1. Cu(111) (clean surface), reaction Mo(PhEt)2 → Mo(PhEt)* + PhEt* (Mo(PhEt)2 = bis(ethylbenzene)molybdenum), 1.48 nm² cell, gas at 10 Pa: transition-state theory on r²SCAN+rVV10 (remark: this method missed its lab check on sticking probabilities; a structure isn't fully relaxed; the path was followed in a higher electronic state; the saddle covers only part of the step) log10(k_rev/s⁻¹) at 250 °C -1.6
2. clean TiN(100), reaction Rh(acac)3 → Rh(acac)2* + acac* (Rh(acac)3 = tris(acetylacetonato)rhodium), 1.78 nm² cell, gas at 10 Pa: transition-state theory on rev-vdW-DF2//r²SCAN+rVV10 (remark: this method missed its lab check on sticking probabilities; a higher saddle may lie on the way) log10(k_rev/s⁻¹) at 250 °C 10.0
3. W(110) (clean surface), reaction MoCl5 → MoCl4* + Cl* at a full inhibitor layer of pinacolborane (bound by HBpin → BC6H12O2* + ½ H2; 2.7 per nm²), less one molecule per cell,, 1.48 nm² cell, gas at 10 Pa: transition-state theory on optB88-vdW//r²SCAN+rVV10 (remark: not checked against measurements; from a constrained structure, not a true saddle; other bonds change too; with estimated vibrations) log10(k_rev/s⁻¹) at 400 °C 0.6